## WMoS$_2$Se$_2$ (space group No. 156), under biaxial strain of +4.5% in the (0001) plane, other dimensions fixed
PBE+D3(BJ) results
remark: without LO-TO splitting
highest phonon wavenumber at q = 0 (without LO–TO splitting): 416 cm-1

## RuNi (space group No. 166)
optB88-vdW results
mean atomic volume: 12.5 Å^3/atom